Calculated properties

| Formula | System | Method | Remark | Result |
|---|---|---|---|---|
| AlMe2Cl adsorbed on amorphous SiO2 with 2.1 OSiMe3 and 2.1 OH per nm² | associative (non-dissociative) adsorption at 0.69 nm⁻² | r²SCAN+rVV10 | not checked against measurements; distant slab atoms move, so it may depend on the cell's size; one small patch, and a learned potential made the glass; the surface is metastable, as it has a lower form | adsorption energy with respect to 1/2 (AlMe2Cl)2(g) -0.64 eV |
| AlMe3 adsorbed on Si(100)-(2×1), with one OH and one H on each dimer, and every OH on the same side of the row | coverage 0.85 per nm², intact | ωB97M-V//r²SCAN+rVV10 | not checked against measurements; at best metastable, as a reacted form is lower in r2SCAN+rVV10 | Ead with ½ E(Al2Me6) as the gas-phase reference -0.86 eV |